Simulation summary

Formula  Space group  Case  Method  Remark  Result
RuSi  Pm-3m  silver diffusion via vacancies, occupying the Ru lattice site, associated with a missing Ru atom  PBEsol on r2SCAN geometries  the same calculation in r2SCAN missed its lab check; may not be converged with the cell's size; an upper bound  Ea for diffusion at constant cv 3.43 eV
H transfer to the surface (SiH3N(CH3)2* → SiH2N(CH3)2* + H*) on the Si-terminated (112) slab of tetragonal MoSi2 with a preadsorbed Br layer of 6.5 atoms nm⁻²  -  in-plane cell area 1.24 nm²  r2SCAN+rVV10//rev-vdW-DF2  the same calculation in rev-vdW-DF2 missed its lab check on clean surfaces' barriers; the surface itself rearranges; the layer rearranges into a higher form than its reference, and a lower one may exist; the layer has a lower arrangement that the search missed  barrier height from the adsorbed reactant to the transition state 1.15 eV
gas-phase reaction Ti(OMe)3(SMe) → Ti(OMe)3 + SMe  -  -  a collision-limit estimate on PBE0-D3(BJ)  not checked against measurements  log10(k∞,max/s⁻¹) at 200 °C -11.3; log10(k∞,max/s⁻¹) at 300 °C -5.9; log10(k∞,max/s⁻¹) at 400 °C -2.2
bare 2×1-reconstructed diamond(100) with symmetric dimers  -  etch step CHF3(g) → CF2 (near the surface, with no covalent bond to it) + F (on 1 C) + H (on 1 C) (CHF3 breaking its C-F bond), simulation cell of 1.01 nm²  r2SCAN+rVV10  other bonds change too; r2SCAN+rVV10's magnetism here may be an artefact  fluorine–carbon separation in the transition state for the bond that breaks 1.74 Å; lower limit of the transition-state imaginary vibrational frequency 780 1/cm